Computed values

| compound | space group | functional | remark | highest optical phonon frequency at Γ [cm⁻¹] |
|---|---|---|---|---|
| TaCr2MoCN3 | P3m1 | SevenNet-l3i5 (machine-learned potential) | without LO-TO splitting | 702 |